First-principles data

| Formula | Symmetry | System | Theory | Result |
|---|---|---|---|---|
| monoclinic hafnium oxide | P2₁/c, no. 14 | (F(O)–Y(Hf)) defect complex, charge -1, spin 1/2, on the O site with 3 Hf at a mean 2.08 Å, about C1 symmetry, nucleus: Hf with 7 O at 2.05 to 2.24 Å, 3.37 Å from the atom with the most spin | r2SCAN on HSE06 geometries | net spin on the atom (in its Voronoi cell) 0.033 electrons |
| 4H-silicon carbide | - | (B(C)–Sc(Si)) defect complex, 4H polytype, charge -1, spin 1/2, on the hexagonal site of C and the quasi-cubic site of Si, about Cs symmetry, nucleus: Si with 3 C at 1.88 to 1.89 Å and 1 B at 1.91 Å, 1.91 Å from the atom with the most spin | HSE06 | net spin on the atom (in its Voronoi cell) 0.021 electrons; net s spin on the atom (in its PAW sphere) -0.003 electrons; net p spin on the atom (in its PAW sphere) -0.004 electrons; net d spin on the atom (in its PAW sphere) 0.013 electrons |